Computed values

Y2ScAlO6 (yttrium scandium aluminum oxide) [#148], (11-20) face, 10.9 Å film
functional: PBEsol
surface energy: 1.2 J/m2

ScOsGe (scandium osmium germanide) [#189], (10-10) face, 18.0 Å film
functional: r2SCAN
surface energy: 2.2 J/m2